First-principles data

Crystal & Case & Theory & Remark & Reverse activation barrier from the separately adsorbed products [eV] \\
\hline
CH$_{3}$CH$_{2}$OH* → CH$_{3}$CHOH* + H* on Ru(0001) precovered with 9.8 CO/nm² & supercell area of 1.02 nm² & r2SCAN+rVV10//rev-vdW-DF2 & the same calculation in rev-vdW-DF2 missed its lab check on clean surfaces' barriers; includes a transfer of charge that depends on the cell, and is probably overstated; the barrier may be too high, as the path starts above the reactants' lowest state & 0.97 \\